First-principles data

crystal & symmetry & theory & E$_f$ [eV per atom] \\
\hline
Li3LaF6 & P21/m & r²SCAN+U & -3.67 \\
Zr2NbReC4 & P63/mmc & r²SCAN & -0.55 \\